Computed values

Q: What does B3LYP-D4/C-PCM with no outer waters give for aqueous [SbOF(OH)4]²⁻ (octahedral, singlet)?
A: The Sb–F bond length is 2.052 Å, the bond distance between antimony and the oxo oxygen is 1.908 Å, the shortest Sb–OH bond length is 2.026 Å and the longest Sb–OH bond is 2.051 Å.